Computed values

According to HSE06 hybrid DFT, a neutral vacant F site in Cs2HgF6 (space group Fm-3m, #225) (36-atom cell, chemical potentials of the pure elements) (remark: doubtful: it includes the strain energy of another functional's geometry) has an energy of formation of -0.31 eV.

According to mTASK, Ra on the Cs site in CsNO2 (cesium nitrite) (space group P3121, #152) (1 out of 9) has a total magnetic moment per cell of 1 μB and a maximum spin magnetic moment on a single atom of 0.241 μB.

According to HSE06 hybrid DFT, a neutral Xe interstitial in SrAg2Al3 (space group P6/mmm) (36-atom cell, from the pure elements) (remark: doubtful: it includes the strain energy of another functional's geometry) has an energy of formation of 5.81 eV.

At the HSE06 hybrid DFT level, Pt on the In site in TiAl3-type Pd3In (space group I4/mmm, #139) (1 out of 8) shows a density of states within about 0.4 eV of the Fermi energy of 0.422 states/eV per atom.

At the DFT (PBEsol) level, neutral Cu at an interstitial site in La6TaO12 (space group R-3, #148) (38-atom cell, chemical potentials of the pure elements) shows an energy of formation of -1.08 eV.

According to DFT (PBEsol), the B2PAs (110) surface (space group I-42d, #122) (6.6 Å thick film) has an ionisation energy of 5.52 eV.

At the r2SCAN+rVV10 level, the Rb2MnHgCl6 (11-20) surface (space group R-3, #148) (10.9 Å thick film) (remark: not the ground state) shows a maximum spin magnetic moment on a single atom of 4.478 μB.

At the r2SCAN meta-GGA level, SmOF (samarium oxyfluoride) (space group Pnma, #62) shows a net spin moment of 1.67 μ_B/atom.

At the r2SCAN+SOC level, S on the Te site in Cu2Te (copper(I) telluride) (space group C2/m, #12) (1 out of 8) shows a density of states within about 0.4 eV of the Fermi energy of 0.216 states/eV per atom.

According to DFT (PBEsol), the (11-20) surface of InGa3N2Sb2 (space group R3m) (5.7 Å film) has a density of states within about 0.2 eV of the Fermi energy of 0.101 states/eV per atom.

At the r2SCAN+rVV10 level, a 2D slab of SnZnS2 (space group P63mc, #186) (N = 4 layers) shows a theoretical energy band gap of 0.00 eV.

According to DFT-LDA, Sb on the Te site (site 3 of 3) in ordered PbSe0.5Te0.5 (space group Pm, #6) (1 out of 6) has a substitution energy E_sub of 1.02 eV.

According to PET-OMat-S (machine-learned potential), the Y2InSn2 (100) surface (space group P4/mbm, #127) (3.9 Å thick film) has a γ_surf of 0.80 J m-2.

According to DFT (PBEsol), Li5PS4Cl2 (space group Amm2, #38) has a theoretical largest Eg near the Fermi energy of 2.583 eV and a theoretical energy of the lowest unoccupied state relative to the highest occupied state of 2.583 eV.

According to HISS, Zr4C2O (space group C2/m, #12) has a density of states within about 0.2 eV of the Fermi energy of 0.262 states/eV per atom.

At the SOGGA level, Ba2UMnS4O2 (space group I4/mmm, #139) shows a maximum spin magnetic moment on a single atom of 4.099 μB.